First-principles data

We ran r2SCAN+rVV10 on RuAsP in P2/m and found that its κ$_{lat}$ along the a axis at room temperature from the phonon Boltzmann equation in r2SCAN is 29.23 W/m-K, its lattice thermal cond. κ$_{latt}$ ∥ b (T = 300 K, r2SCAN, Boltzmann eq.) is 31.15 W/m-K, its κ$_L$ along c at room temperature (r2SCAN-BTE) is 29.77 W/m-K, its thermal-conductivity-weighted median phonon mean free path at room temperature from r2SCAN BTE calculations is 74.5 nm, its Tr(κ$_L$)/3 of the isotopically pure material at room temperature (BTE, r2SCAN functional) is 31.77 W/m-K and its four-phonon scattering fraction for heat-carrying modes at room temperature from the Boltzmann transport equation with r2SCAN is 3.0 %.